## Mg3Pd2Zn (P4/mmm)
r2SCAN results
volume-normalised absorption cross-section of a small spherical particle in water over 400–700 nm: 18 μm²/μm³
volume-normalised absorption cross-section of a small spherical particle in water over 700–1350 nm: 2.5 μm²/μm³

## orthorhombic Al<sub>2</sub>GaIr<sub>2</sub>NiHf<sub>3</sub> (Amm2, no. 38)
r2SCAN results
volume-normalised absorption cross-section of a small spherical particle in water over 400–700 nm: 11 μm²/μm³
volume-normalised absorption cross-section of a small spherical particle in water over 700–1350 nm: 3.2 μm²/μm³